| Formula | Symmetry | System | Theory | Result |
|---|---|---|---|---|
| rhombohedral Mo$_2$Cr$_3$Fe | No. 166 | - | DFT (PBEsol) | density of states within about 0.2 eV of the Fermi level 1.459 states/eV per atom; shear modulus (Hill average) 92.83 GPa; Young's modulus (Hill average) 251.3 GPa; elastic constant C11 431.0 GPa; elastic constant C12 219.3 GPa; elastic constant C13 205.0 GPa |
| hexagonal FeB | No. 187 | - | hybrid DFT (HSE06) | density of states within about 0.2 eV of the Fermi level 0.269 states/eV per atom; mean Fermi velocity 5.766 10⁵ m/s |
| tetragonal TiVSi | No. 129 | +2% strain applied along the [100] axis | N12 | density of states within about 0.2 eV of the Fermi level 0.547 states/eV per atom; energy relative to the unstrained cell 0.087 meV/atom; uniaxial stress, positive in tension 0.064 GPa |
| tetragonal PtCu | No. 129 | cell parameters taken from PtAu | hybrid DFT (HSE06) | density of states within about 0.2 eV of the Fermi level 0.393 states/eV per atom; mean Fermi velocity 8.520 10⁵ m/s |
| trigonal PtSeTe | No. 164 | -1.5% strain applied along the [1$\bar{1}$00] axis | DFT (r2SCAN) | density of states within about 0.2 eV of the Fermi level 0.354 states/eV per atom |
| trigonal In$_2$Se | No. 164 | - | DFT (r2SCAN) | density of states within about 0.2 eV of the Fermi level 0.283 states/eV per atom; mean Fermi velocity 8.201 10⁵ m/s |
| tetragonal Ru$_5$Ni | No. 123 | - | r2SCAN+rVV10 | density of states within about 0.2 eV of the Fermi level 1.210 states/eV per atom |
| tetragonal Cu$_2$NiIn | No. 123 | - | r2SCAN-L | density of states within about 0.2 eV of the Fermi level 0.483 states/eV per atom; mean Fermi velocity 5.981 10⁵ m/s |
| B19 VPt | - | - | DFT (PBEsol) | density of states within about 0.2 eV of the Fermi level 0.943 states/eV per atom; mean Fermi velocity 3.321 10⁵ m/s; shear modulus (Hill average) 132.7 GPa; Young's modulus (Hill average) 341.7 GPa; Poisson's ratio (Hill average) 0.288; longitudinal speed of sound in a polycrystal 5.473 km/s |
| tetragonal HfTa$_2$CN$_2$ | No. 107 | - | optB88-vdW | density of states within about 0.2 eV of the Fermi level 0.285 states/eV per atom |
| A15 V$_3$Ge | - | - | rev-vdW-DF2 | density of states within about 0.2 eV of the Fermi level 1.596 states/eV per atom |
| Ca2PtPd | Fm-3m | - | DFT (PBEsol) | density of states within about 0.2 eV of the Fermi level 0.245 states/eV per atom; mean Fermi velocity 5.363 10⁵ m/s |
| shandite-type Ni$_3$In$_2$Se$_2$ | - | -1.5% biaxial strain parallel to (11$\bar{2}$0) | optB88-vdW | density of states within about 0.2 eV of the Fermi level 0.538 states/eV per atom |
| tetragonal Rh$_2$Ni$_2$AsP | No. 99 | - | DFT (PBEsol) | density of states within about 0.2 eV of the Fermi level 0.151 states/eV per atom; shear modulus (Hill average) 83.06 GPa; Young's modulus (Hill average) 222.6 GPa; elastic constant C11 300.1 GPa; elastic constant C12 186.3 GPa; elastic constant C13 179.8 GPa |
| orthorhombic Ni$_2$Te | No. 63 | - | DFT (r2SCAN) | density of states within about 0.2 eV of the Fermi level 1.057 states/eV per atom |
| VPd2Zn | P4/mmm | on the lattice of VNi2Zn | r2SCAN-L | density of states within about 0.2 eV of the Fermi level 0.467 states/eV per atom; mean Fermi velocity 4.891 10⁵ m/s |
| cubic Ca$_4$Au | No. 221 | cell parameters taken from Ca$_4$Ni | DFT (r2SCAN) | density of states within about 0.2 eV of the Fermi level 0.894 states/eV per atom; Drude plasma energy (mean over directions) 3.444 eV; resistivity times mean free path, ρλ (mean over directions) 20.94 10⁻¹⁶ Ω m² |
| trigonal Y$_3$SbBi$_2$ | No. 164 | - | hybrid DFT (HSE06) | density of states within about 0.2 eV of the Fermi level 0.099 states/eV per atom; shear modulus (Hill average) 36.55 GPa; Young's modulus (Hill average) 91.09 GPa; elastic constant C11 105.8 GPa; elastic constant C12 30.96 GPa; elastic constant C13 42.76 GPa |
| monoclinic LaY$_3$Sb$_2$Se$_2$ | No. 6 | - | vdW-DF-cx | density of states within about 0.2 eV of the Fermi level 0.406 states/eV per atom |
| rhombohedral Sn$_2$TiTe$_6$ | No. 148 | - | LDA+SOC | density of states within about 0.2 eV of the Fermi level 0.674 states/eV per atom |
| SnSi6C | P3m1 | - | GFN1-xTB (tight binding) | density of states within about 0.2 eV of the Fermi level 0.329 states/eV per atom |
| cubic VRuIrGa | No. 216 | - | DFT (r2SCAN) | density of states within about 0.2 eV of the Fermi level 0.688 states/eV per atom; mean Fermi velocity 1.760 10⁵ m/s; spin polarisation near the Fermi level 96.79 %; largest spin moment on one atom 1.080 μB |
| orthorhombic ordered Si$_{0.5}$Ge$_{0.5}$ | No. 45 | - | rev-vdW-DF2 | density of states within about 0.2 eV of the Fermi level 0.162 states/eV per atom |
| orthorhombic W$_3$VC$_4$ | No. 38 | - | DFT (PBEsol) | density of states within about 0.2 eV of the Fermi level 0.457 states/eV per atom; shear modulus (Hill average) 239.1 GPa; Young's modulus (Hill average) 592.0 GPa; Poisson's ratio (Hill average) 0.238; longitudinal speed of sound in a polycrystal 7.176 km/s; transverse speed of sound in a polycrystal 4.207 km/s |